Calculated properties

1. monoclinic TlBiSSe in C2/m: AM05 E$_{f}$ -0.5 eV/atom
2. LiH2OCl in Cmcm: DFT (r2SCAN) m$_{e}$* 0.47 m₀